Simulation summary

| formula | case | theory | remark | isotropic ¹⁷O hyperfine coupling [MHz] | principal ¹⁷O hyperfine value (smallest in size) [MHz] | principal ¹⁷O hyperfine value (middle in size) [MHz] | principal ¹⁷O hyperfine value (largest in size) [MHz] |
|---|---|---|---|---|---|---|---|
| amorphous InGaZnO4 of low density (5.53 g/cm³) | O atom (neighbours Ga at 1.82 Å (which has 4 O), Zn at 1.94 Å (4 O), Zn at 1.96 Å (4 O); 2.59 Å from the defect) at interstitial H (charge 0; as H on metal; nearest metals Zn at 1.7 Å, Zn at 1.8 Å, Ga at 2.6 Å, Ga at 3.3 Å and Zn at 3.3 Å) | HSE06 on r2SCAN geometries | a learned potential made the glass; this form is never the stable one in HSE06 | -22.0 | -13.4 | -13.7 | -39.0 |